Simulation summary

Hf2Pt2AlSb (110) surface [I-42d, #122], d_slab = 4.4 Å | HISS+SOC (remark: doubtful: it includes the strain energy of another functional's geometry) | E_surf: 1.97 J/m^2
Ba2MgAu6Al (10-10) surface [R-3m, #166], d_slab = 7.9 Å | r2SCAN | electron work function: 3.68 eV
CaCu2Al2 [P4/nmm, #129] | AM05 (remark: doubtful) | electronic DOS in a window of about ±0.2 eV centered on the Fermi energy: 0.443 states/eV per atom
UWC2 (001) surface [Pnma, #62], d_slab = 11.0 Å | HSE06 (remark: doubtful: it includes the strain energy of another functional's geometry) | E_surf: 3.35 J/m^2
KCdCO3F [P-6c2, #188], neutral oxygen vacancy, 42-atom supercell, elemental reference states | HSE06 (remark: doubtful: it includes the strain energy of another functional's geometry) | formation enthalpy: 4.13 eV
La2Pt3InSi4 [P-4m2, #115], neutral platinum-on-silicon antisite (site 2 of 3), calculated in a cell of 30 atoms | r2SCAN | average displacement of first-nearest-neighbor atoms away from the defect site: 0.181 Å | maximum host-atom displacement: 0.184 Å
Hf5ZrS3 [R3, #146] | PET-MAD-S 1.6 (machine-learned potential) | formation enthalpy: -1.19 eV/atom
TaRh3 [P63/mmc], (0001) surface, 8.8 Å film | r²SCAN+SOC | E_surf: 2.56 J/m^2
Cs2HgBr [Cmcm, #63] | PET-MAD-S 1.6 (machine-learned potential) (remark: without LO-TO splitting) | maximum zone-center phonon frequency (no LO-TO splitting): 86 cm^-1
HfTa5W6 [C2/m, #12], neutral tantalum vacancy (site 2 of 3), 24-atom supercell, elemental reference states | HSE06 (remark: doubtful: it includes the strain energy of another functional's geometry) | formation enthalpy: 5.28 eV
Cd6ZnSe3Te4 [Cm, #8] | r2SCAN | calculated maximum gap around the Fermi energy: 0.970 eV | calculated energy separation between the highest filled and lowest empty states: 0.970 eV
Ba2Au6Ge3 [P31m, #157] | HSE06 | electronic DOS in a window of about ±0.4 eV centered on the Fermi energy: 0.362 states/eV per atom